Simulation summary

compound; symmetry; case; theory; remark; result
gaseous RuHF3⁻; -; quartet, anion of: trifluorohydridoruthenium; PBE0-D3(BJ)//ωB97X-D3(BJ); -; ΔE_elec (doublet − quartet) 0.48 eV
bare CoSi2(111), ending in a Si-Co-Si trilayer; -; "surface Si atom (bonded to 3 Co and 3 Si, and to C of the adsorbate; level with the adsorbate-free surface's top heavy atom) beside reacted ZnMe2 (split into CH3Zn (on Co) and CH3 (on Si)), coverage 0.91 per nm²"; PBEsol ΔSCF on r²SCAN+rVV10 geometries; "its lab check passed, but had no case like this; other products may be lower"; "Si 2p3/2 XPS peak position on a Fermi-referenced binding-energy scale calibrated with one measured line 99.17 eV; Si 2p3/2 BE shift from the substrate signal -0.41 eV"
alpha-quartz silicon dioxide; -; Ge–C defect pair (GeSi–CSi), charge -1, spin 1/2, about C1 symmetry, nucleus: O with 1 C at 1.32 Å and 1 Ge at 2.00 Å, 2.0 Å from the atom with the most spin; hybrid DFT (HSE06); this charge is never the stable one; p-projected spin magnetization within the atom's PAW sphere 0.154 electrons
amorphous In-Ga-Zn-O (In:Ga:Zn = 2:2:1); -; O atom (bonded to 2 Ga and 1 Zn at 1.81 to 1.93 Å), quenched structure 1, no defects; r²SCAN with semicore states; "such values missed their lab check; a learned potential made the glass"; ¹⁷O quadrupole coupling C_Q (eQV_zz/h) 5.77 MHz
amorphous AlF3; -; reaction Al* + 3 F* + 2 Hhfac(g) → Al vacancy + AlF(hfac)2(g) + 2 HF(g) at a top Al atom (originally bonded to 5 F), 1.39 nm² cell; HSE06-D3(BJ)//r²SCAN+rVV10; "r2SCAN+rVV10 missed its lab check on which materials etch; one site of one small amorphous model"; energy of the overall reaction per atom removed 2.89 eV
Ge(110) covered with hydrogen except at the reacting site; -; band of the Ge-Si stretch of SiH2 bonded to C and Ge (one mode per cell) at the reacting site after the step SiH3CH3(g) → SiH2CH3* + H* (at two bonded surface atoms (bare Ge and bare Ge)), cell area 1.4 nm²; rev-vdW-DF2; the product may have lower forms; mean internuclear distance r of the bonds taking part in the stretch 2.412 Å
tetragonal BaTiO3; P4mm; interstitial Ni; DD-RSH-CAM; "the perfect host is probably unstable at 0 K; a lower state may be missing; a further charge may be stable; a charge may not be stable; this method missed its lab check"; maximum stable charge state 4 e
c-indium sesquioxide; -; substitutional Mg on the In site (MgIn), q = 0, S = 1/2, 6-fold coordinated In site with a mean O–In distance of 2.19 Å, approximate C2 symmetry; r²SCAN on HSE06 geometries; a lower, rearranged state exists; "net unpaired spin on all indium atoms combined -0.02 electrons; net unpaired spin on all magnesium atoms combined -0.01 electrons; net unpaired spin on all oxygen atoms combined 1.03 electrons"
Ge_Ir in IrAl(110) (Al/Ir-terminated, site depth 4.4 Å); -; -; rev-vdW-DF2; -; "Δz of Ge from the topmost clean-surface atoms (positive outward) -4.24 Å; distance of Ge from the ideal lattice position 0.19 Å; nearest-neighbor Ge–Al distance 2.66 Å; nearest-neighbor Ge–Ir distance 2.83 Å; Bader net atomic charge Q(Ge) -0.50 e; maximum host-atom displacement 0.17 Å"
SiH3SiH2SiH2 adsorbed on Si-terminated ZrSi2(021) (axes c < a < b); -; -; rev-vdW-DF2; this method missed its lab check; reaction energy of formation from gaseous SiH₄ and gaseous H₂ -1.51 eV
aqueous conversion of [Fe(NO3)(OH)(H2O)4]⁺ (octahedral, sextet, ligand bound by 1 O) to [Fe(NO3)(OH)(H2O)4]⁺ (pentagonal bipyramidal, sextet, ligand bound by 2 O); -; ligand, in any protonation state: nitrate; LC-ωPBE-D3(BJ)/SMD//B3LYP-D4 with no outer waters; "not checked against measurements; a structure keeps a stray imaginary mode"; ΔG° at 25 °C 2.1 kJ/mol
gaseous W(NtBu)(NMe2)2; -; name: (tert-butylimido)bis(dimethylamido)tungsten; ωB97M-V//ωB97X-D3(BJ); -; "weight of W-centered 5d orbitals in the relaxed anion's excess-electron orbital 59 %; weight of W-centered 6s orbitals in the relaxed anion's excess-electron orbital 34 %; rms radius of the added electron's orbital at the anion equilibrium geometry 1.9 Å"
LaPdIn₂; Cmcm; r²SCAN meta-GGA geometry, axes labelled b, c, a from longest to shortest; DFT (PBEsol); -; "specific Sharvin conductance, (001) plane 0.428 ×10¹⁵ S/m²; specific Sharvin conductance, (100) plane 0.412 ×10¹⁵ S/m²; specific Sharvin conductance, (010) plane 0.427 ×10¹⁵ S/m²; specific Sharvin conductance, (110) plane 0.430 ×10¹⁵ S/m²; specific Sharvin conductance, (101) plane 0.424 ×10¹⁵ S/m²; specific Sharvin conductance, (011) plane 0.453 ×10¹⁵ S/m²"
the reaction Al(CH3)Cl2* → Al(CH3)Cl* + Cl* on Al-terminated Al3Ti(110); -; -; harmonic transition-state theory on optB88-vdW//rev-vdW-DF2; the same calculation in rev-vdW-DF2 missed its lab check on barriers; "log10(kf/s⁻¹) at 200 °C 10.3; log10(kf/s⁻¹) at 300 °C 10.7; log10(kf/s⁻¹) at 400 °C 11.1; base-10 logarithm of the per-site reverse rate constant in s⁻¹ at 300 °C and unit coverages 12.4; common logarithm of the reaction probability per molecule striking the surface from the gas at 300 °C 0.0"
the gas-phase reaction InBr3 + NH3 → InBr2(NH2) + HBr; -; -; ωB97M(2)//PBE0-D3(BJ); not checked against measurements; heat of reaction at 298 K (ΔH, negative if exothermic) 109.0 kJ/mol
Mo₃Si (trimolybdenum silicide); Pm-3n; H interstitial defect (Hᵢ), lowest-energy site, H coordinated by 4 Mo, relative to gas-phase H₂; DFT (r2SCAN); not checked against measurements; "E_sol (no ZPE) 1.03 eV; ZPE-corrected solution energy 1.17 eV"
Pca2₁ HfO₂ with Al on 6.25% and Ta on 6.25% of the cation sites; -; (001) thin film under 0% biaxial strain, one quasirandom Hf₂₈Al₂Ta₂O₆₄ supercell; HSE06 on r²SCAN+rVV10 geometries; not checked against measurements; theoretical Eg (counting any defect levels) 5.43 eV
amorphous In-Ga-Zn-O (In:Ga:Zn = 2:1:2); -; "O atom (bonded to 3 In; 3.99 Å from the defect) at an O vacancy holding one H (charge +1; as H on metal; the missing O was bonded to 3 In and 1 Ga; nearest metals Ga at 1.9 Å, In at 2.2 Å, In at 2.4 Å, In at 2.5 Å and Ga at 3.4 Å)"; DFT (r2SCAN); "not checked against measurements; a learned potential made the glass; without the cell's charged background, about 0.2 eV higher per unit of positive charge; with the core hole its sign may differ"; "initial-state O 1s core-level binding energy shift relative to the O average in the defect-free film -0.03 eV; initial-state oxygen 1s core-electron binding energy minus that of the same atom without the defect 0.05 eV"
surface reaction CH₃C(CH₂)CH₃(ads) + O(ads) → CH₃C(CH₂)CH₂(ads) + OH(ads) on Mo(110); -; -; optB88-vdW//rev-vdW-DF2; not checked against measurements; ΔE_rxn (species adsorbed separately) 0.32 eV
4H-carborundum; -; Fe interstitial defect (Feᵢ), 4H, charge q = 0, 2S = 2, isotropic average; HSE06 (partly with r²SCAN force constants) + T-matrix and Boltzmann transport; "the same calculation in r2SCAN missed its lab check; leaves out scattering by the defect's spin or reorientation; from a small supercell, whose images affect the defect strongly"; "defect density required to reduce the lattice thermal conductivity by 10% at 300 K 1.8e+18 cm⁻³; defect density required to reduce the lattice thermal conductivity by 50% at 300 K 3.1e+19 cm⁻³"
non-crystalline silicon oxycarbide containing 9 atom % C but no H (simulation cell Si₄₂C₁₀O₆₄); -; reaction Si-C + H2O → Si-OH + H-C of one molecule with one Si-C bond, attack at Si bearing 3 O and 1 C, at one 1.94 Å bond selected for a low-energy TS, leaving C attached to 4 Si with its other bonds at 106°, 110° and 114° to this one; r²SCAN+rVV10; the glass is a bond-switching model; "theoretical supercell bandgap at the Γ point prior to insertion of the molecule 5.45 eV; theoretical cell bandgap at the Γ point with the molecule adjacent, prior to reaction 5.50 eV; theoretical Γ-point band gap of the cell at the transition state 4.14 eV; theoretical Γ-point electronic gap of the cell in the reaction's final state 5.61 eV"
the gas-phase dissociative ionization e⁻ + Rh(allyl)(CO)2 → Rh(allyl)(CO) + CO⁺ + 2 e⁻; -; -; r²SCAN-D4//ωB97X-D3(BJ); not checked against measurements; thermochemical threshold at 0 K 16.00 eV
Y-doped ferroelectric HfO₂ (Pca21, 6.25% cation substitution, 1.56% of O sites vacant for charge compensation) with dopants filling adjacent (001) cation planes one after another; -; Hf₃₀Y₂O₆₃ supercell, zero stress; r²SCAN+rVV10; -; "volume per cation 33.44 Å³; mean displacement of the anions along the polar axis from the cubic fluorite positions 0.279 Å"
amorphous oxide of In and Zn in the atomic ratio 1:5; -; "Zn atom (bonded to 4 O; 2.94 Å from the defect) at an O vacancy (charge +2; the missing O was bonded to 4 Zn; nearest metals Zn at 1.9 Å, Zn at 2.0 Å, Zn at 2.1 Å, Zn at 2.5 Å and Zn at 2.9 Å)"; LAK on r²SCAN geometries; "such values missed their lab check; a learned potential made the glass"; ⁶⁷Zn quadrupole coupling constant (C_Q) 17.7 MHz
reduced-density amorphous InGaZnO₄ (ρ = 4.75 g cm⁻³); -; "O atom (bonded to 1 In, 1 Ga and 2 Zn; 3.05 Å from the defect) at an O vacancy (charge 0; the missing O was bonded to 1 In and 2 Ga; nearest metals In at 1.6 Å, Ga at 1.6 Å, Ga at 2.5 Å, Ga at 3.3 Å and Ga at 3.6 Å)"; DFT (r2SCAN); "not checked against measurements; a learned potential made the glass; includes a lasting rearrangement of the glass; with the core hole its sign may differ"; "initial-state O 1s core-level binding energy shift relative to the O average in the defect-free film 0.02 eV; initial-state oxygen 1s core-electron binding energy minus that of the same atom without the defect -0.51 eV"
an O vacancy holding one H in amorphous In-Ga-Zn oxide (In:Ga:Zn = 2:1:3); -; -; HSE06 (relaxed in HSE06); "a learned potential made the glass; not checked against measurements; the RPA puts such levels lower in energy; leaves out sites that trap nothing; some of its traps are shallow in r2SCAN, and may ionise in a larger cell"; site-to-site standard deviation of the +1/-1 thermodynamic transition level 0.27 eV
LiIrAl₂; Fm-3m; -; DFT (r2SCAN); not checked against measurements; resistivity–mean free path product, constant-λ approximation 8.45 ×10⁻¹⁶ Ω m²
wurtzite gallium(III) nitride; P6₃mc; substitutional Na on the Ga site (NaGa), net magnetization 1 μB (q = -1), 0 μB (q = -2); HISS; such values missed their lab check; "emission linewidth at 0 K for electron capture by the -1 charge state 0.45 eV; luminescence band width at 0 K for capture of a hole by the defect with charge -2 0.42 eV"
self-trapped holes (a peroxide at charge +2) in amorphous In-Ga-Zn oxide (In:Ga:Zn = 10:1:1); -; on atoms within a few Å of an O site at the top of the valence band, originally bonded to Zn at 1.99 Å, In at 2.00 Å, In at 2.05 Å; HSE06 (relaxed in HSE06); "a learned potential made the glass; not checked against measurements, and a related check on crystals missed; one site in one model; includes a lasting rearrangement of the glass; a lower form of another sort isn't counted"; "trap depth Ec − Et (+2/+1) 0.96 eV; trap level Et − Ev (+2/+1) 1.22 eV"
(001) silicon with a SiO₂ overlayer; -; Si dangling bond (backed by three Si, a model of the Pb1 centre) near the interface, 0.6 Å into the Si from interface 2, total charge 0, reaction: Si-H + NH3 → Si-NH2 + H2; r²SCAN+rVV10; "one path at one site in one model; an end point may not be fully relaxed; more than one step, with one saddle converged; not checked against measurements"; ETS − [E(neutral passivated site) + E(NH₃, gas)] 1.48 eV
cubic aluminium arsenide; -; substitutional W on the Al site (WAl), under the most favourable growth conditions for the dopant, Δμ_W = 0 eV and Δμ_Al = -1.09 eV relative to the elemental phases; r²SCAN with HSE06 band edges; "the defect may not keep this charge in a larger cell; not checked against measurements"; defect formation energy ΔHD,q (q = -2, EF = EV) 7.96 eV
diamond cubic elemental silicon; -; H–Ge defect pair (Hᵢ–Ge_{Si}), charge 0, spin 1/2, about C3v symmetry, nucleus: Si with 4 Si at 2.35 to 2.36 Å, 5.75 Å from the atom with the most spin, mean of 3 alike; DD-PBE0 on HSE06 geometries; "this charge is never the stable one; probably depends on the cell's size"; spin density integrated over the atom's Voronoi cell 0.004 electrons